First-principles data

[PW91] RuNi (P4/mmm), (110) surface, 5.5 Å film (remark: doubtful: it includes the strain energy of another functional's geometry): surface energy γ = 2.5 J/m²
[DFT-PBEsol] ZrTi2N3 (#139), (110)-oriented surface, 4.4 Å thick film: surface energy γ = 1.5 J/m²
[DFT-PBEsol] CoAuPb4 (#97), (100)-oriented surface, 10.3 Å thick film (remark: doubtful: it includes the strain energy of another functional's geometry): surface energy γ = 0.5 J/m²
[PBE+D4] ordered In0.2Ga0.4Al0.4Sb (#160), (11-20)-oriented surface, 8.9 Å thick film (remark: doubtful: it includes the strain energy of another functional's geometry): surface energy γ = 0.6 J/m²